DFT results

1. 3C-silicon carbide, Cu_Si center, 3C polytype, charge -2, spin 1/2, about C1 symmetry, nucleus: C with 4 Si at 1.87 to 1.91 Å, 4.76 Å from the atom with the most spin, the higher in isotropic coupling's size of 2 such: HSE smallest-magnitude principal component of the carbon-13 HFC tensor 7.76 MHz, A(¹³C) principal value (second largest in magnitude) 7.78 MHz, ¹³C hyperfine tensor eigenvalue with the largest absolute value 13.0 MHz, core polarisation term of the ¹³C isotropic HFCC -1.66 MHz